First-principles data

We ran PET-OMat-S (machine-learned potential) on hexagonal PtRh$_{5}$ (P$\bar{6}$2m) and found that its elastic modulus C$_{44}$ is 47.37 GPa, its Hill-averaged Poisson ratio is 0.359, its polycrystalline longitudinal sound velocity is 5.109 km/s, its v$_{t}$ (polycrystal) is 2.398 km/s and its elastic Debye temperature θ$_{D}$ is 330.6 K. We ran MACE-MPA-0 (machine-learned potential) on rhombohedral Pb$_{2}$CdSnSe$_{4}$ (R3m) and found that its elastic modulus C$_{44}$ is 21.93 GPa, its Hill-averaged Poisson ratio is 0.342, its polycrystalline longitudinal sound velocity is 3.123 km/s, its v$_{t}$ (polycrystal) is 1.529 km/s and its elastic Debye temperature θ$_{D}$ is 168.8 K. We ran DFT (PBEsol) on cubic CoNi$_{3}$S$_{4}$ (P$\bar{4}$3m) and found that its elastic modulus C$_{44}$ is 20.78 GPa, its maximum local spin moment is 0.914 μB, its Hill-averaged Poisson ratio is 0.303, its polycrystalline longitudinal sound velocity is 4.522 km/s, its v$_{t}$ (polycrystal) is 2.403 km/s and its elastic Debye temperature θ$_{D}$ is 318.6 K. When tetragonal InPO$_{4}$ (I4$_{1}$/amd) is calculated with PET-OMAD-S (machine-learned potential), the elastic modulus C$_{44}$ is 67.90 GPa, the Hill-averaged Poisson ratio is 0.317, the polycrystalline longitudinal sound velocity is 6.657 km/s, the v$_{t}$ (polycrystal) is 3.449 km/s and the elastic Debye temperature θ$_{D}$ is 515.5 K.